Calculated properties

Crystal, Space group, System, Method, Remark, Result
diamond cubic Si, #227, "Pt–S defect pair (Pt_{Si}–S_{Si}), charge -1, spin 1/2, about Cs symmetry, nucleus: Si with 4 Si at 2.36 to 2.39 Å, 4.03 Å from the atom with the most spin, mean of 2 alike", hybrid DFT (HSE06), this charge is never the stable one, net unpaired spin inside the atomic Voronoi polyhedron 0.017 electrons; s-orbital spin population in the atom's PAW sphere 0.002 electrons; atomic p spin population ρp (PAW sphere) 0.006 electrons
4H-SiC, -, "Au interstitial (Au_{i}), 4H polytype, charge +2, spin 1/2, about Cs symmetry, nucleus: Si with 4 C at 1.84 to 1.89 Å, 1.84 Å from the atom with the most spin, mean of 2 alike", r2SCAN on HSE06 geometries, -, net unpaired spin inside the atomic Voronoi polyhedron 0.005 electrons